DFT results

VASP (PBE) run on negatively charged NV center in cubic SiC with a back tin atom finished: ZFS parameter D = 1524 MHz, zero-field splitting parameter E = 43.5 MHz, ¹³C isotropic hyperfine constant a at the C1 site = 60.1 MHz, electron–nuclear dipolar coupling b for the ¹³C nucleus at C1 = 21.2 MHz